DFT results

Task: estimate the r2SCAN+rVV10 result for cubic LiNi4Sb (F-43m).
Answer: average DOS within approximately ±0.2 eV of the Fermi level 0.837 states/eV per atom